Simulation summary

PBEsol gives polar orthorhombic (Pca21) Hf0.5Zr0.5O2 with Sb on 12.5% of the cation sites and compensating vacancies on 3.12% of the O sites (stress-free, one quasi-random Hf14Zr14Sb4O62 cell, single domain, axis 1 the long one and 3 along the polarization as counted from fluorite) (remark: not checked against measurements) a stiffness matrix element C44 of 75 GPa, a stiffness matrix element C55 of 49 GPa and a stiffness matrix element C66 of 95 GPa.

r2SCAN-D4/SMD//B3LYP-D4 with no outer waters gives the aqueous conversion of [Y(C2H4NO2)(H2O)6]²⁺ (dodecahedral, singlet, ligand bound by 1 amine N and 1 carboxyl O) to [Y(C2H4NO2)(H2O)7]²⁺ (capped square antiprismatic, singlet, ligand bound by 1 amine N and 1 carboxyl O) (balanced by liquid water; ligand, in any protonation state: glycinate) (remark: not checked against measurements) a ΔG° at 25 °C of 14.4 kJ mol⁻¹.

r2SCAN+rVV10 gives an inhibitor layer of diethyl disulfide (bound by Et2S2 → 2 C2H5S*) on bare Mo(110) slab (1.54 nm² cell, 0.7 molecules per nm²) a mean d_S-Mo at the adsorbate-surface interface of 2.58 Å, a mean Bader charge of the largest adsorbed fragment of a molecule of -0.60 e and a μ_cell(inhibited) − μ_cell(uninhibited), positive for the positive end outward of 0.89 e Å.

ωB97M-V//r2SCAN+rVV10 gives NH3 adsorbed on the clean InP(110) surface (coverage 0.68 per nm², intact) (remark: the same calculation in r2SCAN+rVV10 missed its lab check) an E_slab+ads − E_slab − E_ads,free of -1.26 eV.

dielectric-dependent range-separated hybrid r2SCAN predicts that selenium adatom on a single layer of InSe in vacuum, with no substrate (remark: the defect holds the carrier little better than the perfect sheet does; the same atoms are lower as another defect; such values missed their lab check) has a (2+/+) CTL above the VBM of -0.25 eV, a (2+/+) CTL below the CBM of 3.43 eV and a vacuum-aligned ε(+2/+1) of -7.19 eV.

HSE06-D3//r2SCAN+rVV10 gives XeF2 adsorbed on amorphous InGaZnO4 with 6.9 OH per nm² (coverage 0.86 per nm², reacted: split into Xe (unbound), F (on Ga and Zn) and F (on Ga), 2 Xe-F bonds opened) (remark: not checked against measurements; one small patch, and a learned potential made the glass; the surface is metastable, as it has a lower form; other products may be lower) a reaction energy for chemisorption from the gas, with reaction at the surface (negative = exothermic) of -1.07 eV.

ωB97M-V/SMD//B3LYP-D4 gives the third transition state in the aqueous cleavage of the Si-N bond of Si(NH2)2F-NHSiH3 (a cluster model of silicon nitride) by HF with HCl (3 further explicit waters, etchant at 1 mol/L, its parts already together, associative path; at this point: Si-O forms) a Wiberg index of the scissile Si–N bond to the leaving group of 0.53, an intrinsic atomic orbital (IAO) charge on the Si center of 1.89 e, a partial charge on the leaving nitrogen from intrinsic atomic orbital analysis of -0.94 e and a Wiberg index of the developing Si···O bond of 0.09.

ωB97M-V//ωB97X-D3(BJ) gives the gas-phase dissociation AlH3(py)⁺ → AlH3⁺ + pyridine (py: pyridine) (remark: not checked against measurements) a dissociation energy (T = 0 K) of 3.28 eV.